Calculated properties

Task: estimate the r2SCAN+rVV10 result for P6/mmm La10Si8O3(10-10) on R3m MoS2(0001) (remark: this method failed a lab check: work of separation).
Answer: work of separation 0.87 J/m²

Task: estimate the r2SCAN+rVV10 result for LaB6(111) covered by ThRh3(111).
Answer: work of separation 4.27 J/m², shortest distance across 2.25 Å and contact potential 0.05 eV

Q: What does r2SCAN+rVV10 with HSE06 band edges give for the Mg2PN3(100)/NiF2(101) interface?
A: The valence offset (film less substrate) is 1.77 eV and the conduction offset (film less substrate) is 0.93 eV.

Task: estimate the r2SCAN+rVV10 result for CaSO4(100) covered by V2O5(001).
Answer: work of separation 0.35 J/m², shortest distance across 2.58 Å and interface dipole -0.54 eV

Q: What does r2SCAN+rVV10 give for monolayer phosphorene on Sb(0001)?
A: The unrelaxed work of separation is 0.310 J/m², the spacing is 3.358 Å, the work function of the contact is 4.312 eV and the change of vacuum level on adding the sheet is 0.220 eV.

Q: What does HSE06 give for nitrogen impurity on the C site at the 4H-SiC(0001)/Ti3SiC2(0001) interface (3.05×10¹⁴ per cm²) (remark: the cell has a built-in field; an idealized interface; the same calculation in r2SCAN failed its lab check on Si and Ge)?
A: The electron barrier is 1.01 eV and the hole barrier is 2.12 eV.

Q: What does r2SCAN with hybrid band edges give for the amorphous Nb0.8Ba0.2O1.6N0.4–4H-SiC interface (remark: a learned potential made the glass; this method failed a lab check: barrier for electrons)?
A: The electron barrier is -0.506 eV.

Q: What does HSE06 give for the InGaAs2(112) [zincblende (110)]/CuAlTe2(110) interface, coincidence cell 2 (remark: not checked against measurements)?
A: The valence offset (film less substrate) is -0.02 eV and the conduction offset (film less substrate) is -1.54 eV.

Q: What does r2SCAN+rVV10 with HSE06 band edges give for Pm-3m CuAu3(100) on P42/mnm GeO2(100) (remark: this method failed a lab check: a barrier's change between two metals on one substrate)?
A: The electron barrier is 0.46 eV and the hole barrier is 3.29 eV.

Q: What does r²SCAN give for VH2/c-BN(001)?
A: The interface energy is 3.26 J/m².

Task: estimate the r2SCAN+rVV10 result for P63/mmc NiSb(10-10) on P42/mnm NiF2(110) (remark: this method failed a lab check: work of separation).
Answer: work of separation 0.50 J/m²

Q: What does r2SCAN+rVV10 with HSE06 band edges give for Ba3P4(100) contacted by TaNi2(001) (remark: this method failed a lab check: a barrier's change between two metals on one substrate)?
A: The electron barrier is 0.31 eV and the hole barrier is 0.76 eV.